Computed values

LDA run on Sn2Zn2Ca (#129), neutral Zn-on-Sn antisite defect (4-fold site), cell size N_atoms = 30 finished: DOS near EF (about ±0.4 eV) = 0.251 states/eV per atom
r²SCAN run on W2TaZrC4 (#11) finished: DOS near EF (about ±0.4 eV) = 0.237 states/eV per atom
r²SCAN run on NbTaC2 (#2), neutral C vacancy (site 5 of 5), cell size N_atoms = 32 finished: DOS near EF (about ±0.4 eV) = 0.340 states/eV per atom
HSE run on Mg4RhPd2Ag (R-3m), neutral Mg-on-Ag antisite, 32-atom cell finished: DOS near EF (about ±0.4 eV) = 0.335 states/eV per atom
GGA-PBEsol run on CaMg3Bi3 (R-3), neutral O interstitial, 28-atom cell finished: DOS near EF (about ±0.4 eV) = 0.316 states/eV per atom
r²SCAN run on Nb3Mo3CN5 (P3m1), P substituting for C, 1 in 4 finished: DOS near EF (about ±0.4 eV) = 0.435 states/eV per atom
r²SCAN run on Sn2GaTi6 (#157) finished: DOS near EF (about ±0.4 eV) = 0.858 states/eV per atom
r²SCAN+SOC run on Zn3AuIr2 (#65), neutral Ir vacancy, cell size N_atoms = 24 finished: DOS near EF (about ±0.4 eV) = 0.295 states/eV per atom
GGA-PBEsol run on Sn2In6Au7 (#146) finished: DOS near EF (about ±0.4 eV) = 0.380 states/eV per atom
HISS run on B20 AlPt (#198), Mo-for-Al substitution, 1-in-16 replacement finished: DOS near EF (about ±0.4 eV) = 0.149 states/eV per atom, spin polarization near the Fermi level = 33.55 %, maximum spin magnetic moment on a single atom = 1.740 Bohr magnetons
HSE run on In3Pd7 (#12) finished: DOS near EF (about ±0.4 eV) = 0.231 states/eV per atom
GAM run on Zr7C2N5 (#12), neutral N-on-C antisite defect, cell size N_atoms = 42 finished: DOS near EF (about ±0.4 eV) = 0.298 states/eV per atom